Simulation summary

r2SCAN+rVV10 predicts that one W atom on free-standing monolayer 1H-MoSe2 with a vacancy of one Mo and all its six Se neighbours (where it lands) has a Bader charge on the W atom of 0.71 e, a m_Hirshfeld(W) of 0.00 Bohr magnetons, a M_tot of 0 Bohr magnetons, a minimum W–Se separation of 2.55 angstrom and a minimum W–Mo separation of 2.92 angstrom. r2SCAN meta-GGA gives a W atom (bonded to 10 W at 2.64 to 3.26 Å and 2 Hf at 3.27 to 3.60 Å; in the electrode's outer plane) in a stack of monoclinic HfO2(010) between W(110) electrodes (remark: one small model of the interface) a net atomic charge of W from Bader analysis of the ground state of -0.23 e. r2SCAN meta-GGA gives interstitial W in TiTaN2 (space group I41/amd) (an ordered alloy) a Bader charge on W of 0.42 e, a local magnetic moment on W of 0.0 Bohr magnetons, a relaxation volume of 25.9 Å3, a nearest W–N separation of 2.00 angstrom, a nearest W–Ti separation of 2.26 angstrom and a nearest W–Ta separation of 2.55 angstrom. r2SCAN on r2SCAN+rVV10 geometries predicts that a surface W atom (bonded to 10 W, and to 2 C of the adsorbate; 0.1 Å above the adsorbate-free surface's top heavy atom) beside intact adsorbed Ru(EtCp)2 on adsorbate-free W(110) (coverage 0.88 × 10¹⁴ cm⁻²) (remark: partly dissociated, with a bond stretched by over 18%) has a Bader atomic charge q(W) in the electronic ground state of 0.27 e and a Bader charge of W with the core hole (hole charge included) of -0.31 e. r2SCAN meta-GGA gives a N–vacancy defect pair (N_{Se}–V_{Se}) in 2H-tungsten(IV) selenide (2H polytype, at the measured lattice, charge -1, atom: W with 1 N at 1.99 Å and 4 Se at 2.52 to 2.54 Å, 2.0 Å from the defect) (remark: the ground state's spin is unsure) a ground-state q_Bader(W) of 1.17 e and a W Bader charge variation ΔQ with respect to the perfect lattice of 0.07 e. r2SCAN+rVV10 gives single W atom on free-standing monolayer 1H-MoS2 with a V_MoS3 vacancy complex (one Mo and three neighbouring S, cut from the upper face) (landing site when arriving from above) a Bader charge on the W atom of 1.13 e, a m_Hirshfeld(W) of 0.00 Bohr magnetons, a M_tot of 0 Bohr magnetons, a minimum W–S separation of 2.33 angstrom and a minimum W–Mo separation of 2.84 angstrom. r2SCAN+rVV10 predicts that h-BN monolayer, free-standing, with a 21.8° tilt grain boundary of 5- and 7-membered rings with like-atom N-N bonds, and one W atom (landing site when arriving from above) has a Bader charge on the W atom of 0.10 e, a m_Hirshfeld(W) of 5.50 Bohr magnetons, a M_tot of 6 Bohr magnetons, a minimum W–N separation of 2.66 angstrom and a minimum W–B separation of 2.83 angstrom. r2SCAN+rVV10 predicts that one W atom on suspended single-layer 1H-WS2 with one O substituting for S on the upper side (relaxed adsorption configuration, approached from below) has a Bader charge on the W atom of 0.89 e, a m_Hirshfeld(W) of 2.61 Bohr magnetons, a M_tot of 4 Bohr magnetons, a minimum W–S separation of 2.23 angstrom and a minimum W-W interatomic separation of 2.75 angstrom. r2SCAN meta-GGA predicts that interstitial W diffusion in dimolybdenum nitride (Mo2N) (space group I41/amd, no. 141) has a QTAIM (Bader) net atomic charge of W at the saddle point of 0.43 e, a local magnetic moment on W in the transition state of 0.0 Bohr magnetons, a V_rel (saddle point) of 23.4 Å3, a shortest W-N interatomic distance at the saddle point of 2.04 angstrom and a shortest W-Mo interatomic distance at the saddle point of 2.30 angstrom. r2SCAN meta-GGA gives W diffusion by exchange with a vacancy in vanadium(III) nitride (VN) (space group P-6m2, no. 187) (substituting for V, as a complex with a vacant V site) a QTAIM charge of W in the ground-state configuration of 1.79 e, a W magnetic moment in the lowest-energy configuration of 0.0 Bohr magnetons, a ground-state relaxation volume of 0.9 Å3 and a shortest W-N distance in the lowest-energy state of 2.05 angstrom. r2SCAN meta-GGA gives a W atom (bonded to 14 W at 2.72 to 3.17 Å; 4.4 Å into the electrode from the electrode's outer plane) in a stack of amorphous SiO2 between W(110) electrodes with 1.8 more O per nm² (remark: one small model of the interface; the stack has a lower, rebuilt form) a net atomic charge of W from Bader analysis of the ground state of 0.01 e. r2SCAN meta-GGA gives W diffusion by exchange with a vacancy in titanium(III) nitride (TiN) (space group Fm-3m, no. 225) (substituting for Ti, as a complex with a vacant Ti site) a QTAIM (Bader) net atomic charge of W at the saddle point of 1.86 e, a local magnetic moment on W in the transition state of 0.0 Bohr magnetons, a V_rel (saddle point) of 5.3 Å3 and a shortest W-N interatomic distance at the saddle point of 1.89 angstrom. rev-vdW-DF2 gives lone tungsten atom on a free-standing one-layer 1H-NbS2 membrane with one vacant S column (two S atoms missing) (in its adsorbed configuration) a Bader charge on the W atom of 0.19 e, a minimum W–S separation of 2.41 angstrom and a minimum W–Nb separation of 2.50 angstrom. r2SCAN meta-GGA predicts that tungsten interstitial in amorphous Ta36Si14N50 (inserted into the largest voids, then relaxed, average over sites) (remark: a learned potential made the glass) has a Q_B(W) at the TS of the lowest-E_a hop of 1.11 e, a Bader atomic volume of W at the saddle point of the lowest-barrier jump of 15.6 Å3, a W magnetic moment at the saddle point of the easiest hop of 0.2 Bohr magnetons and a W nearest-neighbor distance in the transition state of the easiest hop of 2.00 angstrom. r2SCAN on r2SCAN+rVV10 geometries gives a surface W atom (bonded to 6 O; 1.7 Å below the surface's top heavy atom; one of 4 alike) of pristine monoclinic WO3(001) (remark: less sure, as electrons probably drifted into a level that the hole pulls down) a Bader charge of W with the core hole (hole charge included) of 2.91 e. r2SCAN meta-GGA gives substitutional W in rhenium (Re) (space group P63/mmc, no. 194) a Bader charge on W of 0.63 e, a local magnetic moment on W of 0.0 Bohr magnetons, a relaxation volume of 1.4 Å3 and a nearest W–Re separation of 2.76 angstrom. r2SCAN meta-GGA gives interstitial W diffusion in tantalum(IV) carbide (TaC) (space group Fm-3m, no. 225) a QTAIM charge of W in the ground-state configuration of 0.77 e, a W magnetic moment in the lowest-energy configuration of 0.0 Bohr magnetons, a ground-state relaxation volume of 27.9 Å3, a shortest W-C distance in the lowest-energy state of 1.98 angstrom and a shortest W-Ta distance in the lowest-energy state of 2.27 angstrom. r2SCAN meta-GGA predicts that W at an interstitial site in tantalum disilicide (TaSi2) (space group P6222, no. 180) has a Bader charge on W of -1.38 e, a local magnetic moment on W of 0.0 Bohr magnetons, a relaxation volume of 27.1 Å3, a nearest W–Si separation of 2.26 angstrom and a nearest W–Ta separation of 2.62 angstrom. r2SCAN on r2SCAN+rVV10 geometries gives a W atom (bonded to O and 4 F, and to O of the surface) of intact adsorbed WOF4 on silanol-terminated SiO2 (α-cristobalite, (101) face) with 4.9 single ≡Si–OH sites per nm² (coverage 0.61 × 10¹⁴ cm⁻²) a Bader atomic charge q(W) in the electronic ground state of 3.19 e. r2SCAN meta-GGA predicts that an extra W atom in amorphous Ta50C25N25 (relaxed from the largest voids, mean over sites) (remark: a learned potential made the glass) has a net Bader charge on W in the relaxed resting position of 0.68 e, a Bader atomic volume of W in the relaxed resting position of 14.7 Å3, a W magnetic moment at the energy minimum of 0.0 Bohr magnetons and a nearest-neighbor distance of W in the relaxed structure of 2.09 angstrom. r2SCAN meta-GGA gives interstitial W diffusion in Ta4N3 (space group I4/mmm, no. 139) (ordered alloy) a QTAIM charge of W in the ground-state configuration of -0.20 e, a W magnetic moment in the lowest-energy configuration of 0.0 Bohr magnetons, a ground-state relaxation volume of 20.2 Å3, a shortest W-N distance in the lowest-energy state of 2.28 angstrom and a shortest W-Ta distance in the lowest-energy state of 2.38 angstrom. r2SCAN meta-GGA gives tungsten silicide (WSi2) (space group I4/mmm, no. 139) (C11b phase) a Bader charge of W (on the site beside 10 Si) of 0.07 e and a Bader charge of Si (on the site beside 5 Si and 5 W) of -0.04 e. r2SCAN meta-GGA gives W on Mo's site at the coherent twin boundary on (112) in Mo (space group Im-3m) a Q_Bader(W), site nearest the fault plane of -0.16 e, a d_min(W–X) at the site nearest the fault plane, X = any neighboring atom of 2.731 angstrom, a Bader charge of W far from the fault of -0.18 e, a shortest bond length of W in the bulk-like region away from the fault of 2.73 angstrom and a ΔV_rel at a site remote from the fault plane of 0.3 Å3. r2SCAN meta-GGA gives a W-site vacancy in 2H-tungsten(IV) sulfide (2H polytype, at the measured lattice, charge 0, atom: W with 6 S at 2.33 to 2.42 Å, 3.2 Å from the defect) a ground-state q_Bader(W) of 1.47 e.